When Mo6SnGe (space group P4/mmm) is calculated with HSE06, the compression modulus is 242 GPa.
When AuPb (space group P63/mmc) (fixed AuSn cell) is calculated with r2SCAN, the compression modulus is 116 GPa.
We ran PET-OMAD-S (machine-learned potential) on ZrPdGe (space group Pnma) and found that its compression modulus is 148 GPa.
We ran MACE-MPA-0 (machine-learned potential) on FePt2Zn (space group P4/mmm) and found that its compression modulus is 193 GPa.
When Nb5W2 (space group R-3m) (fixed V5W2 cell) is calculated with PET-MAD-S 1.6 (machine-learned potential), the compression modulus is 403 GPa.
When Cu2GaScO4 (space group P-3m1) is calculated with PBEsol, the compression modulus is 154 GPa.
When CaLaCo4As4 (space group P4/mmm) is calculated with SevenNet-0 (machine-learned potential), the compression modulus is 97 GPa.
When BaSrScRuO6 (space group F-43m) is calculated with PBEsol (remark: not the ground state), the compression modulus is 160 GPa.